Task: estimate the r2SCAN+D4 result for rhombohedral InCu2Ag2 (space group R-3m, No. 166).
Answer: DOS near EF (about ±0.2 eV) 0.273 states/eV per atom

Task: estimate the hybrid DFT (HSE06) result for a B-on-C substitution (next to 6 Nb) in trigonal Al2WNb3C2 (space group P3m1, No. 156) (1-in-8 replacement).
Answer: ΔE_sub 0.3 eV

Task: estimate the hybrid DFT (HSE06) result for an As-on-Sb substitution in orthorhombic AlInPSb (space group P222_1, No. 17) (12.5% As-doped).
Answer: computed largest energy gap near the Fermi level 1.000 eV and computed HOMO-LUMO gap 1.000 eV

Q: What does r2SCAN+SOC give for a neutral Pt-site vacancy (site 2 of 3) in rhombohedral Cu3Pt5 (space group R-3m, No. 166) (32-atom supercell, Cu-rich conditions)?
A: The E_f is 1.1 eV.

Task: estimate the DFT (PBEsol) result for monoclinic Pd2K4Te3Se (space group Cm, No. 8).
Answer: longitudinal wave velocity of the polycrystalline aggregate 2.739 km/s, aggregate shear-wave velocity VS 1.189 km/s and Debye temperature (elastic) 126.8 K

Q: What does HISS give for a sheet of Hf3Ti2S4Se6?
A: The EA is 5.2 eV.

Q: What does HISS give for the (010) face of triclinic NbCuO3 (space group P-1, No. 2) (film 9.0 angstroms in thickness)?
A: The EA is 3.7 eV.

Q: What does DFT (r2SCAN) give for the (110) face of orthorhombic sodium tetrafluoroaluminate (space group Cmcm, No. 63) (film 10.6 angstroms in thickness)?
A: The γ_surf is 0.7 J m-2.